Simulation summary

r²SCAN run on Sn₅Ra (P6/mmm, no. 191) finished: formation energy from the elements = -0.24 eV atom⁻¹